DFT results

| formula | space group | system | functional | remark | log10 of the diffusion coefficient in m²/s at 100 °C | log10 of the diffusion coefficient in m²/s at 400 °C | log10 of the diffusion coefficient in m²/s at 800 °C | activation energy for diffusion from the Arrhenius slope at 400 °C [eV] | log₁₀[D₀/(m² s⁻¹)] at 400 °C |
|---|---|---|---|---|---|---|---|---|---|
| copper dialuminide (CuAl2) | I4/mcm | carbon interstitial migration, slowest axis, ∥ (001) plane | RPBE + harmonic transition-state theory on rescaled r2SCAN geometries and vibrations | not checked against measurements | -30.1 | -19.2 | -14.1 | 1.81 | -5.6 |